{"formula": "TiMoGe", "sg": "No. 139", "xc": "r2SCAN-L", "remark": "doubtful: it includes the strain energy of another functional's geometry", "formation enthalpy [eV/atom]": -0.4}
{"formula": "Ta₂WC₂Si", "sg": "No. 107", "xc": "rev-vdW-DF2", "remark": "doubtful: it includes the strain energy of another functional's geometry", "formation enthalpy [eV/atom]": -0.2}
{"formula": "Li₂InAlS₂Se₂", "sg": "No. 1", "xc": "HSE06", "formation enthalpy [eV/atom]": -1.2}
{"formula": "Li₂TiCrS₄", "sg": "No. 10", "xc": "HSE06", "formation enthalpy [eV/atom]": -1.4}
{"formula": "HgInAsSe", "sg": "No. 160", "xc": "HSE06", "remark": "doubtful: it includes the strain energy of another functional's geometry", "formation enthalpy [eV/atom]": -0.4}
{"formula": "YAgSSe", "sg": "No. 166", "xc": "PET-MAD-S 1.6 (machine-learned potential)", "formation enthalpy [eV/atom]": -1.5}
{"formula": "CaLaIrGa", "sg": "No. 38", "xc": "MS1", "formation enthalpy [eV/atom]": -0.6}
{"formula": "Na4CuNCl2", "sg": "Immm", "xc": "PBEsol", "formation enthalpy [eV/atom]": -0.9}